Calculated properties

Calculations on Zr5In2N3 (R-3m) with r2SCAN yield a D_calc of 7.390 g/cm3, an average distance from each atom to its closest neighbor of 2.450 Å, a lattice constant a of 3.269 Å, a cell parameter along the c axis of 53.02 Å and an avg. 1NN shell distance (Zr site) of 2.286 Å. With LAK, we obtain for Ge7C (#25) (+3% biaxial strain in the (010) plane) a density of electronic states g(E) within roughly 0.2 eV on either side of the Fermi level of 0.048 states/eV per atom. With vdW-DF-cx, we obtain for C16H8O3 (P212121) (remark: doubtful: it includes the strain energy of another functional's geometry) a formation energy from the elements of -0.05 eV atom⁻¹. Calculations on Hg3Zn4S5Se2 (#160) with MACE-MPA-0 (machine-learned potential) yield a G_VRH of 18.49 GPa, a Hill Young's modulus EH of 49.71 GPa, a C11 of 74.88 GPa, a C12 of 38.77 GPa, a C13 of 36.93 GPa and a C33 of 108.9 GPa. Calculations on Mg4SnSe5 (R-3m) with r2SCAN yield a volume per atom of 21.9 Å³ per atom. With EAM (force field), we obtain for NiAu6 (#166) a lowest zone-center optical phonon frequency (negative if imaginary) of 44.27 cm-1. With SCAN+rVV10, we obtain for Ti2TaSiGe5 (#5) a density of electronic states g(E) within roughly 0.2 eV on either side of the Fermi level of 0.310 states/eV per atom. With r2SCAN, we obtain for CuAu-ordered InGaP2 (#115) a D_calc of 4.474 g/cm3, an average distance from each atom to its closest neighbor of 2.425 Å, a lattice constant a of 4.001 Å, a cell parameter along the c axis of 5.716 Å and an average nearest-neighbor distance at the 4-coordinate Ga site of 2.390 Å.